DFT results

[HSE06] gallium(III) nitride, mercury replacing gallium, charge 0, spin 1/2, about Cs symmetry, nucleus: Ga with 4 N at 1.94 to 1.95 Å, 1.95 Å from the atom with the most spin: quadrupole coupling eQVzz/h of ⁶⁹Ga = 13.7 MHz, field-gradient asymmetry η = 0.09, net spin on the atom (in its Voronoi cell) = -0.003 electrons, net s spin on the atom (in its PAW sphere) = -0.004 electrons, net p spin on the atom (in its PAW sphere) = -0.008 electrons, net d spin on the atom (in its PAW sphere) = 0.008 electrons